Calculations on the formation of the SnO⁺/O⁻ ion pair in electron collisions with free SnO2 molecules with PBE0-D3(BJ)//ωB97X-D3(BJ) (remark: not checked against measurements) yield a thermochemical threshold energy at 0 K of 10.41 eV.